Computed values

hexagonal Re (No. 194), vacancy-mediated migration of Be, replacing rhenium, with a rhenium-site vacancy as its partner
functional: r2SCAN
net Bader charge of the Be atom in the transition state: 1.42 e
m_Be at the TS: 0 μB
V$_{rel}$ (saddle point): -8.0 Å³
shortest Be-Re interatomic distance at the saddle point: 2.49 Å

hexagonal NbB$_{2}$ (No. 191), H diffusing interstitially
functional: r2SCAN
remark: not checked against measurements; the real crystal is probably full of vacancies, unlike this ideal one
3D migration energy barrier E$_{m}$ without zero-point correction: 1.18 eV
E$_{m}$ (3D diffusion, with ZPE): 1.17 eV

CdTe, V$_\text{Cd}$ center, ground-state structure at each charge state q
functional: DD-r²SCAN
remark: not checked against measurements
(0/-2) thermodynamic transition level above the valence band edge: 0.56 eV
d(E$_{T}$ − E$_{V}$)/dp, 0/-2 level: -68 meV/GPa
pressure coefficient of E$_{C}$ − ε(0/-2): 152 meV/GPa

tetragonal Al$_{2}$SbAs (No. 115), Ba$_\text{Al}$ center, alloy with an ordered atomic arrangement
functional: G0W0 from r²SCAN + r²SCAN+rVV10 relaxation energies
remark: spin-orbit coupling matters here, and is left out; not converged with the cell's size; not checked against measurements
(+1/0) thermodynamic transition level above the valence band edge: 0.25 eV

monoclinic (P21/c) HfO2 with Ho on 18.8% of the cation sites and compensating vacancies on 4.69% of the O sites, stress-free, one quasi-random Hf26Ho6O61 cell
functional: r²SCAN+rVV10
density: 9.719 g/cm³
effective polar phonon frequency ω$_{eff}$: 334 1/cm

a shorted capacitor of wurtzite Al0.67Sc0.33N (0001) between Mo(110) electrodes, 8 cation planes thick, ordered alloy with zigzag chains of the rarer cation, bcc Mo strained to fit the film, single domain, with In in place of all the outermost cations at its top interface, polarized away from the top interface
functional: r²SCAN+rVV10
remark: not checked against measurements; an interface reacted
out-of-plane polarization at the film center normalized to the bulk value: 98 %

Si,Ce co-doped antipolar orthorhombic Pbca HfO$_{2}$ with 6.25% Si and 6.25% Ce on the cation sites, fully relaxed, single Hf$_{28}$Si$_{2}$Ce$_{2}$O$_{64}$ SQS
functional: PBEsol
remark: not checked against measurements
theoretical E$_{g}$ (counting any defect levels): 1.93 eV

reaction Ru(Me-amd)2(CO)2* + H* → Ru(Me-amd)(CO)2* + HMe-amd* on Ru/Si-terminated CsCl-type RuSi(110), HMe-amd: N,N'-dimethylacetamidine, Me-amd: N,N'-dimethylacetamidinate
functional: rev-vdW-DF2
remark: this method puts whole depositions too far uphill
reaction energy with each species adsorbed separately: -2.32 eV

polar orthorhombic (Pca21) HfO$_{2}$ with Al on 12.5% of the cation sites and compensating vacancies on 3.12% of the O sites, ε = -2% (biaxial), (001) film, Hf$_{28}$Al$_{4}$O$_{62}$ SQS supercell, uniform P reversal, spacer and polar layers trading places
functional: r2SCAN
remark: not checked against measurements; a more distorted form of the stress-free polar phase is lower
transition-state energy for polarization switching, relative to the initial polar state: 17.6 meV per formula unit
energy offset of the reversed-polarization state from the starting state, without dopant migration: -25.7 meV per formula unit
spontaneous polarisation along c, taken as half the switched charge: 34.2 μC cm⁻²

reaction CO2* → CO* + O* on Si-terminated tetragonal MoSi2(112) precovered with 9.7 CO per nm², supercell area of 1.24 nm²
functional: harmonic transition-state theory on RPBE//rev-vdW-DF2
remark: the surface itself rearranges; the layer rearranges into a lower form than its reference; an adsorbed state may be short-lived; the layer has a lower arrangement that the search missed; the layer rearranges into a higher form than its reference, and a lower one may exist; may include a further rebuilding of the surface; the products may have a lower form, or attract; may be too fast, as any rise to the separated fragments isn't counted
log10 of the reverse rate constant in s⁻¹ at 300 °C, per site at unit coverages: 11.9

HfO2/SiO2 on Si0.75Ge0.25(001) strained to Si, O atom (bonded to 2 Si at 1.66 Å with an angle of 162°; 3.0 Å from the defect's centre; 2.7 Å into the amorphous SiO2 from the SiO2/HfO2 interface nearest the channel's lower face) at a Si dangling bond (backed by two Ge and one Si) with added OH (charge 0; 0.3 Å into the amorphous SiO2 from the Si0.75Ge0.25/SiO2 interface at the channel's lower face) in a stack
functional: HSE06 ΔSCF
remark: atoms' shifts narrowly missed their lab check; one small model of the interface; the alloy is an ordered stand-in
change in the same atom's O 1s binding energy on introducing the defect: -0.17 eV

wurtzite AlN with Mg on 16.7% of the cation sites and Ti on 16.7% of the cation sites, (0001) film at +2% biaxial strain, one quasi-random Al32Mg8Ti8N48 cell, uniform polarization reversal through the layered hexagonal structure
functional: HSE06 on r²SCAN+rVV10 geometries
remark: not checked against measurements
transition-state energy for polarization switching, relative to the initial polar state: 126.2 meV per formula unit

HCOO adsorbed on Mo(321) precovered with 2.4 (Cp) per nm², 1.67 nm² cell
functional: optB88-vdW//rev-vdW-DF2
remark: the same calculation in rev-vdW-DF2 missed its lab check on clean surfaces; the layer has a lower arrangement that the search missed; the clean surface's cell may differ in width
change in adsorption energy relative to the clean surface (positive = weaker binding): 0.11 eV

ZnTe, As$_\text{Te}$ center, q = -1, n$_{def}$ = 1 × 10²⁰ cm⁻³, no scattering by free carriers
functional: r²SCAN + T-matrix and Boltzmann transport
remark: this method missed its lab check on dopants that give free carriers; the defect's scattering is probably a little low
lattice thermal conductivity at 300 K with a boundary scattering length of 20 nm: 2.83 W/mK
lattice thermal conductivity at 300 K with a boundary scattering length of 100 nm: 5.95 W/mK
lattice thermal conductivity at 300 K with a boundary scattering length of 1000 nm: 11.6 W/mK

bixbyite In$_{2}$O$_{3}$, N$_\text{i}$ center, charge +2, spin 1/2, about C1 symmetry, nucleus: In with 5 O at 2.08 to 2.20 Å, 3.49 Å from the atom with the most spin
functional: DD-PBE0 on HSE06 geometries
indium-115 quadrupole coupling constant eQV_zz/h: 148 MHz
spin-up minus spin-down electron count in the atom's Voronoi cell: 0.002 electrons

amorphous HfO$_{2}$ film on amorphous In$_{3}$GaZn$_{2}$O$_{8}$, Hf atom (bonded to 7 O at 2.05 to 2.32 Å; bonded to the added O; 3.2 Å into the amorphous HfO2 from the interface) at interstitial O (charge 0; 2.8 Å into the amorphous HfO2 from the interface) in a stack
functional: HSE06
remark: one small model of the interface; includes a wider rearrangement of the stack; atoms move off their sites
ground-state Hf partial charge from intrinsic atomic orbitals: 1.58 e

P21/c Hf$_{0.5}$Zr$_{0.5}$O$_{2}$ with C substituting on 1.56% of anion sites, charge-balanced by O vacancies at 1.56% site concentration, fully relaxed, single Hf$_{16}$Zr$_{16}$CO$_{62}$ SQS
functional: HSE06 on r²SCAN+rVV10 geometries
remark: not checked against measurements
theoretical E$_{g}$ (counting any defect levels): 3.69 eV

reaction Ir(C2H4)2(acac)* → Ir(C2H4)(acac)* + C2H4* on Ir(211) precovered with 1.6 acac per nm², 1.82 nm² cell, acac: acetylacetonate
functional: optB88-vdW//rev-vdW-DF2
remark: the same calculation in rev-vdW-DF2 missed its lab check on clean surfaces' barriers; the layer has a lower arrangement that the search missed; the barrier may be too high, as the path starts above the reactants' lowest state; the layer rearranges into a higher form than its reference, and a lower one may exist; the search may have missed a lower arrangement of the layer; DFT didn't follow the whole path; the clean surface's value is doubtful
ΔE$_{a}$,app (covered − clean), with gas-phase reference states: 0.99 eV

SiC (polytype 3C, space group F-43m, dopant O, Si-site dopant occupancy 3.12%, concentration 1.5×10²¹ cm⁻³), periodic neutral dopants on C$_{2v}$ sites, pristine r2SCAN cell, no SOC
functional: TASK on r²SCAN geometries
remark: not checked against measurements
dopant-induced shift ΔE of the lowest-lying sublevel of the minority-spin valence-band edge: -0.069 eV
share of the valence-band-edge spectral weight in its lowest-energy split component (minority spin): 31 %
ΔE on doping, 2nd-lowest split VBM level (minority spin): 0.049 eV
spectral weight of the 2nd-lowest sublevel of the split VB edge for minority spin: 30 %
doping shift of the third-lowest component of the split valence band edge, minority spin: 0.186 eV
minority-spin spectral-weight fraction of the third-lowest VBM-derived level: 26 %

gaseous SbH2(NHtBu), name: (tert-butylamido)dihydridoantimony
functional: ωB97M-V without VV10//ωB97X-D3(BJ)
permanent dipole moment: 0.78 D

hexagonal TaB$_{2}$ (No. 191), F at a vacancy trap on the B sublattice, F at a site neighboring 1 B
functional: RPBE on rescaled r²SCAN geometries
remark: not checked against measurements; the real crystal is probably full of vacancies, unlike this ideal one
ZPE-uncorrected E$_{bind}$(F_i–vacancy) with attraction taken as positive: 1.78 eV
F–vacancy binding energy (relative to interstitial F, positive for attraction, with r2SCAN ZPE correction): 1.78 eV

cubic Ta (No. 229), diffusion of the Pd$_\text{Ta}$-V$_\text{Ta}$ complex, path: the lowest for long-range travel
functional: r2SCAN
remark: the same calculation in PBEsol missed its lab check
lowest principal component of the activation elastic dipole tensor, transition state minus the orientation average of the ground state (positive if the crystal expands): 1.3 eV
intermediate principal value of the saddle-point elastic dipole tensor relative to the orientation-averaged ground state (positive = expansive): 2.8 eV
ΔP$_{max}$, largest principal elastic dipole of the transition state after subtracting the orientation-averaged ground-state dipole (positive for dilatation of the crystal): 2.8 eV

polar orthorhombic (Pca21) ZrO2 with Sr on 6.25% of the cation sites and Ta on 12.5% of the cation sites, stress-free, one quasi-random Zr26Ta4Sr2O64 cell, uniform polarization reversal through the tetragonal structure
functional: r²SCAN+rVV10
remark: the tetragonal structure is distorted
average anion displacement relative to the cations: 0.541 Å
Z* of an anion averaged over its travel: -1.97 e

a-In–Ga–Zn–O with cation ratio In:Ga:Zn = 1:2:1, 13 O atoms (those within 4 Å of the defect) at an O vacancy (charge +2; the missing O was bonded to 1 In, 1 Ga and 1 Zn; nearest metals Zn at 2.4 Å, Ga at 2.8 Å, In at 2.9 Å, Ga at 3.1 Å and Ga at 3.2 Å)
functional: r2SCAN
remark: not checked against measurements; a learned potential made the glass; without the cell's charged background, about 0.2 eV higher per unit of positive charge
mean initial-state chemical shift in O 1s binding energy with respect to the same sites in the defect-free host: 0.24 eV